Simulation summary

| Compound | Case | Theory | Remark | ⁷¹Ga quadrupolar coupling constant C_Q [MHz] |
|---|---|---|---|---|
| amorphous InGaZnO4 (cooled at 3 K/ps) | Ga atom (bonded to 4 O at 1.79 to 1.98 Å), defect-free, quenched sample 4 | HSE06 on r2SCAN geometries | such values missed their lab check; a learned potential made the glass | 35.9 |